InHg2AgY4 in R-3m, (11-20) slab, slab thickness = 12.9 Å
functional: GGA-PBEsol
specific surface energy: 1.03 J/m^2

ordered GaAs0.8Sb0.2 in Imm2, (1 0 0) slab, slab thickness = 6.1 Å
functional: GGA-PBEsol
ionisation energy: 4.95 eV